HfAl2Si in I4/mmm
functional: DFT (r2SCAN)
charge-current spin polarization Pj (majority spin positive): 0.00 %
smallest principal value of the plasma frequency tensor: 5.02 eV
ħω_p (largest principal component): 5.78 eV
resistivity–MFP product: 12.9 10⁻¹⁶ Ω m²
(ρλ)_min (best transport axis): 11.2 10⁻¹⁶ Ω m²
ρλ along the worst axis: 14.0 10⁻¹⁶ Ω m²

NaCoRh2O5 in Cmcm
functional: r²SCAN+U
theoretical smallest direct gap: 0.49 eV